{"compound": "CaTl₂PbBr₆", "space_group": "R3", "method": "HSE06", "calculated band-gap energy [eV]": 4.42}
{"compound": "PtS₂Cl₂", "space_group": "C2/m", "method": "HISS", "calculated band-gap energy [eV]": 1.80}
{"compound": "LaCu₂GaGe", "space_group": "P4/nmm", "method": "mBEEF", "calculated band-gap energy [eV]": 0.00}
{"compound": "Hf₃TaRh₂", "space_group": "P4/mmm", "method": "LDA", "calculated band-gap energy [eV]": 0.00}
{"compound": "BaAgZn₂", "space_group": "R3m", "method": "HISS", "calculated band-gap energy [eV]": 0.00}
{"compound": "Pd6Cu5Ge", "space_group": "Cmmm", "system": "(010) surface, 6.3 Å film", "method": "BEEF-vdW", "calculated band-gap energy [eV]": 0.00}
{"compound": "V₄MoIr₅", "space_group": "P4/mmm", "method": "PBEsol", "calculated band-gap energy [eV]": 0.00}
{"compound": "CsRbNbCl₄Br₂", "space_group": "I-4m2", "method": "SG4", "calculated band-gap energy [eV]": 0.00}
{"compound": "Ag3Cu2", "space_group": "P4/nmm", "system": "(101) surface, 11.2 Å film", "method": "HSE06", "calculated band-gap energy [eV]": 0.00}
{"compound": "NiZnAl₄", "space_group": "I4₁/amd", "system": "(110) surface, 4.1 Å film", "method": "HSE06", "calculated band-gap energy [eV]": 0.00}
{"compound": "TiTa₂Ge₂", "space_group": "P4/mbm", "system": "(100) surface, 6.7 Å film", "method": "HSEsol", "calculated band-gap energy [eV]": 0.00}
{"compound": "Y2ScAg", "space_group": "P4/mmm", "system": "(110) surface, 9.9 Å film", "method": "HSE06", "calculated band-gap energy [eV]": 0.00}
{"compound": "Cd₄ZnSe₂S₃", "space_group": "P1", "method": "B1WC", "calculated band-gap energy [eV]": 1.80}
{"compound": "Bi₂Ge₂O₇", "space_group": "C2/m", "system": "(110) surface, 11.3 Å film", "method": "r2SCAN+D3(BJ)", "calculated band-gap energy [eV]": 2.88}
{"compound": "Y₂PdGe", "space_group": "Amm2", "system": "(010) surface, 7.7 Å film", "method": "HSE12", "calculated band-gap energy [eV]": 0.00}
{"compound": "Au₂Pd₃Sn₂", "space_group": "C2/m", "method": "HSE06", "calculated band-gap energy [eV]": 0.00}
{"compound": "GeAsSe", "space_group": "C2/m", "system": "two-dimensional crystal, 1 layer", "method": "HISS", "calculated band-gap energy [eV]": 1.60}
{"compound": "PtPd₅GeSi₂", "space_group": "Amm2", "system": "(010) surface, 16.7 Å film", "method": "LDA", "calculated band-gap energy [eV]": 0.00}
{"compound": "FePt₂Au", "space_group": "R-3m", "system": "(11-20) surface, 5.5 Å film", "method": "HSE06", "calculated band-gap energy [eV]": 0.00}
{"compound": "InGaSe₃", "space_group": "P2₁/m", "system": "two-dimensional crystal, 2 layers", "method": "HSE06+D3(BJ)", "calculated band-gap energy [eV]": 1.94}
{"compound": "CsK2Sb", "space_group": "Fm-3m", "system": "(110) surface, 12.1 Å film", "method": "r2SCAN", "calculated band-gap energy [eV]": 0.78, "measured": "CsK2Sb (cubic, AlCu2Mn type, Fm-3m): band gap = 1.0 eV (p-type)"}
{"compound": "Y₂Lu₂S₃O₄", "space_group": "Amm2", "method": "HSE06", "calculated band-gap energy [eV]": 3.12}
{"compound": "Sr₄RhAg", "system": "(010)-oriented film, about 14 Å thick (on the ordered crystal's own axes), with Ba for the outermost Sr", "method": "HSE06", "calculated band-gap energy [eV]": 0.00}
{"compound": "Ta₂PdAl₃", "space_group": "P6₃/mmc", "method": "HISS", "calculated band-gap energy [eV]": 0.00}
{"compound": "Cu₂NiGeO₅", "space_group": "C2/m", "method": "HSE06", "calculated band-gap energy [eV]": 2.83}
{"compound": "Sc₆Ga₂N", "space_group": "Fm-3m", "system": "(111) surface, 15.0 Å film", "method": "HSEsol", "calculated band-gap energy [eV]": 0.00}
{"compound": "Pd₄Si", "system": "(101)-oriented film, about 9 Å thick", "method": "HSE06", "calculated band-gap energy [eV]": 0.00}
{"compound": "Ta2PtAl3", "space_group": "P63/mmc", "method": "PBEsol", "calculated band-gap energy [eV]": 0.00}
{"compound": "ScZrNi₂", "space_group": "Fm-3m", "system": "(110) surface, 4.5 Å film", "method": "r2SCAN", "calculated band-gap energy [eV]": 0.00}
{"compound": "Fe₁₃Si₂", "space_group": "C2/m", "system": "(001) surface, 14.0 Å film", "method": "r2SCAN", "calculated band-gap energy [eV]": 0.00}
{"compound": "Ag2PdO2", "space_group": "Immm", "method": "PBEsol", "calculated band-gap energy [eV]": 0.00}
{"compound": "CuGa₂PSe₂", "space_group": "I-4m2", "method": "DD-RSH-CAM", "calculated band-gap energy [eV]": 1.58}